[PBEsol ΔSCF on r2SCAN+rVV10 geometries] clean monoclinic HfO2(-111) surface, surface Hf atom (bonded to 6 O, and to N of the adsorbate; 1.0 Å below the adsorbate-free surface's top heavy atom; one of 3 alike) beside the adsorbed product of the step Hf(NEtMe)4 → Hf(NEtMe)3* + NEtMe*, coverage 0.76 per nm² (remark: its lab check passed, but had no case like this; its calibration, in a metal, may not carry over; the product may have lower forms; less sure for a transition metal in a compound): core-level Hf 4f7/2 binding energy (from the vacuum level of the adsorbate-free surface, calibrated to one measured line) = 21.21 eV